Simulation summary

compound	symmetry	functional	instantaneous on-site magnetic moment m$_{inst}$ (DMFT) [μ_B]	long-time μ$_{loc}$ (DMFT) [μ_B]	paramagnetic DMFT band gap [eV]
FeThN$_{2}$	P4/mmm	PBEsol+DMFT at 600 K, paramagnetic	2.62	2.19	0.0
V$_{2}$Cr$_{4}$Ga$_{3}$N$_{3}$	I4mm	PBEsol+DMFT at 600 K, paramagnetic	3.92	3.70	0.0